DFT results

We ran GGA-PBE on tetragonal ZrOS (P4/nmm) (remark: without LO-TO splitting) and found that its maximum zone-center phonon frequency (no LO-TO splitting) is 550 1/cm.